Formula  Space group  Method  ΔH_mix relative to Ca2NiSi3 (P-62m) and Sr2NiSi3 (P-62m) [meV/atom]
Sr5CaNi3Si9  Amm2  SevenNet-l3i5 (machine-learned potential)  -3.862